Crystal & System & Theory & Remark & Result \\
\hline
hexafluoroacetylacetone (enol) adsorbed on amorphous SiO2 with 4.1 Si-CH3 per nm² & coverage 0.69 per nm², intact & r²SCAN+rVV10 & one small patch, and a learned potential made the glass; at best metastable, as a reacted form is lower in r2SCAN+rVV10 & surface deformation energy 0.07 eV; E(adsorbate in adsorbed geometry) − E(relaxed free adsorbate) 0.07 eV; adsorbate-surface interaction energy relative to the deformed fragments -0.86 eV; non-local dispersion part of the adsorption energy -0.67 eV \\
iPrNH2 adsorbed on hydroxylated α-Al2O3(0001), with 15.3 bridging OH per nm² & coverage 0.73 per nm², intact & r²SCAN+rVV10 & - & surface deformation energy 0.05 eV; E(adsorbate in adsorbed geometry) − E(relaxed free adsorbate) 0.02 eV; adsorbate-surface interaction energy relative to the deformed fragments -0.72 eV; non-local dispersion part of the adsorption energy -0.25 eV \\
CH3 adsorbed on Si(100)-(2×1), with one OH and one H on each dimer, and every OH on the same side of the row & coverage 0.85 per nm², intact & r²SCAN+rVV10 & a self-trapped state could be lower; the gap nearly closes, so it's sensitive to the cell and method; at best metastable, as a reacted form is lower in r2SCAN+rVV10; a bond of the surface opens & surface deformation energy 1.91 eV; E(adsorbate in adsorbed geometry) − E(relaxed free adsorbate) 0.37 eV; adsorbate-surface interaction energy relative to the deformed fragments -3.38 eV; non-local dispersion part of the adsorption energy -0.16 eV; adsorption ΔZPE 0.17 eV; highest harmonic wavenumber of the adsorbate 3095 cm-1 \\
PCl3 adsorbed on hydroxylated anatase TiO2(001), with 4.7 terminal OH per nm² & coverage 0.78 per nm², intact & r²SCAN+rVV10 & the real surface's reconstruction is left out & surface deformation energy 0.01 eV; E(adsorbate in adsorbed geometry) − E(relaxed free adsorbate) 0.01 eV; adsorbate-surface interaction energy relative to the deformed fragments -0.56 eV; non-local dispersion part of the adsorption energy -0.30 eV; adsorption ΔZPE 0.02 eV; highest harmonic wavenumber of the adsorbate 504 cm-1 \\
MoO2Cl2 adsorbed on bare Ge(100), with buckled dimers (p(2×2)) & coverage 0.78 per nm², intact & r²SCAN+rVV10 & - & surface deformation energy 0.66 eV; E(adsorbate in adsorbed geometry) − E(relaxed free adsorbate) 1.56 eV; adsorbate-surface interaction energy relative to the deformed fragments -3.75 eV; non-local dispersion part of the adsorption energy -0.34 eV; adsorption ΔZPE 0.01 eV; highest harmonic wavenumber of the adsorbate 1024 cm-1 \\
adsorption structure of Si$_{2}$H$_{6}$ on bare, non-hydroxylated m-HfO$_{2}$(-111) & coverage 0.76 per nm², intact & r²SCAN+rVV10 & at best metastable, as a reacted form is lower in r2SCAN+rVV10 & surface deformation energy 0.98 eV; E(adsorbate in adsorbed geometry) − E(relaxed free adsorbate) 1.60 eV; adsorbate-surface interaction energy relative to the deformed fragments -3.71 eV; non-local dispersion part of the adsorption energy -0.40 eV \\
SF4 adsorbed on Ru(0001), with a quarter layer of O in hcp hollows (2×2) & coverage 0.99 per nm², intact & r²SCAN+rVV10 & at best metastable, as a reacted form is lower in r2SCAN+rVV10; a bond of the surface opens & surface deformation energy 0.69 eV; E(adsorbate in adsorbed geometry) − E(relaxed free adsorbate) 0.77 eV; adsorbate-surface interaction energy relative to the deformed fragments -2.39 eV; non-local dispersion part of the adsorption energy -0.47 eV; adsorption ΔZPE -0.01 eV; highest harmonic wavenumber of the adsorbate 713 cm-1 \\
CH$_{2}$/hydroxylated m-ZrO$_{2}$(-111), bridging OH density 4.5 nm⁻² & coverage 0.75 per nm², intact & r²SCAN+rVV10 & - & surface deformation energy 0.75 eV; E(adsorbate in adsorbed geometry) − E(relaxed free adsorbate) 0.26 eV; adsorbate-surface interaction energy relative to the deformed fragments -3.53 eV; non-local dispersion part of the adsorption energy -0.12 eV; adsorption ΔZPE 0.26 eV; highest harmonic wavenumber of the adsorbate 3099 cm-1 \\
(1,3-cyclohexadiene)(methylcyclopentadienyl)iridium adsorbed on bare Cu(111) & coverage 0.67 per nm², intact & r²SCAN+rVV10 & - & surface deformation energy 0.01 eV; E(adsorbate in adsorbed geometry) − E(relaxed free adsorbate) 0.02 eV; adsorbate-surface interaction energy relative to the deformed fragments -0.97 eV; non-local dispersion part of the adsorption energy -0.58 eV \\
TaF$_{5}$ on clean TiN(100) & coverage 0.86 per nm², intact & r²SCAN+rVV10 & - & surface deformation energy 0.48 eV; E(adsorbate in adsorbed geometry) − E(relaxed free adsorbate) 1.77 eV; adsorbate-surface interaction energy relative to the deformed fragments -6.11 eV; non-local dispersion part of the adsorption energy -0.49 eV; adsorption ΔZPE 0.02 eV; highest harmonic wavenumber of the adsorbate 648 cm-1 \\
WF6 adsorbed on bare Si0.5Ge0.5(100), with buckled dimers (p(2×2)) & coverage 0.82 per nm², intact & r²SCAN+rVV10 & the gap nearly closes, so it's sensitive to the cell and method; one random arrangement of the alloy; at best metastable, as a reacted form is lower in r2SCAN+rVV10 & surface deformation energy 0.72 eV; E(adsorbate in adsorbed geometry) − E(relaxed free adsorbate) 1.58 eV; adsorbate-surface interaction energy relative to the deformed fragments -3.33 eV; non-local dispersion part of the adsorption energy -0.28 eV \\